Crystal; Functional; Remark; Energy relative to the bulk monoclinic (P21/c) phase [meV per cation]
bulk cubic P-43m ZrO2; PBEsol on r2SCAN+rVV10 geometries; not checked against measurements; 100.1
bulk non-polar orthorhombic (Pbcn) HfO2; PBEsol on r2SCAN+rVV10 geometries; not checked against measurements; 133.1
bulk tetragonal (P42/nmc) Hf0.5Zr0.5O2; r2SCAN on r2SCAN+rVV10 geometries; not checked against measurements; 114.1